crystal; space group; functional; result
VNi4Ga3; #123; r²SCAN; "V 3d PDOS per atom integrated over occupied states 3.9; barycentre of the filled part of the V 3d band referenced to the Fermi energy -2.13 eV; Ni 3d PDOS per atom integrated over occupied states 8.9; barycentre of the filled part of the Ni 3d band referenced to the Fermi energy -2.34 eV; Ga 4s PDOS per atom integrated over occupied states 1.1; barycentre of the filled part of the Ga 4s band referenced to the Fermi energy -7.89 eV"
Ra2AlCmO5; #11; r²SCAN; "O 2p PDOS per atom integrated over occupied states 5.2; oxygen 2p band centre (filled states only, valence band top at zero) -2.64 eV"
NiPdZnGa; #216; r²SCAN; "Ga 4s PDOS per atom integrated over occupied states 1.3; barycentre of the filled part of the Ga 4s band referenced to the Fermi energy -7.58 eV; Ga 4p PDOS per atom integrated over occupied states 2.7; barycentre of the filled part of the Ga 4p band referenced to the Fermi energy -4.07 eV"
Sr3CuPtO6; #15; r²SCAN; "Cu 3d PDOS per atom integrated over occupied states 9.3; copper 3d band centre (filled states only, valence band top at zero) -2.53 eV; Pt 5d PDOS per atom integrated over occupied states 7.6; platinum 5d band centre (filled states only, valence band top at zero) -3.83 eV; O 2p PDOS per atom integrated over occupied states 5.2; oxygen 2p band centre (filled states only, valence band top at zero) -2.86 eV"
C3H5CuIN3S; P21/c; r²SCAN+rVV10; "Cu 3d PDOS per atom integrated over occupied states 9.8; copper 3d band centre (filled states only, valence band top at zero) -1.28 eV; C 2p PDOS per atom integrated over occupied states 2.4; carbon 2p band centre (filled states only, valence band top at zero) -6.82 eV; N 2p PDOS per atom integrated over occupied states 3.0; nitrogen 2p band centre (filled states only, valence band top at zero) -6.57 eV"
RbCuSb2Se4·H2O; Pnma; r²SCAN; "Rb 4p PDOS per atom integrated over occupied states 6.0; rubidium 4p band centre (filled states only, valence band top at zero) -11.43 eV; Cu 3d PDOS per atom integrated over occupied states 9.8; copper 3d band centre (filled states only, valence band top at zero) -1.60 eV; Sb 5s PDOS per atom integrated over occupied states 1.9; antimony 5s band centre (filled states only, valence band top at zero) -8.73 eV"
LaNiO3; Pnma; r²SCAN+U; "O 2p PDOS per atom integrated over occupied states 4.9; barycentre of the filled part of the O 2p band referenced to the Fermi energy -2.88 eV"
LaTiAs; #129; r²SCAN; "La 5d PDOS per atom integrated over occupied states 2.3; barycentre of the filled part of the La 5d band referenced to the Fermi energy -1.93 eV; La 4f PDOS per atom integrated over occupied states 0.2; barycentre of the filled part of the La 4f band referenced to the Fermi energy -1.57 eV; Ti 3d PDOS per atom integrated over occupied states 2.9; barycentre of the filled part of the Ti 3d band referenced to the Fermi energy -1.20 eV"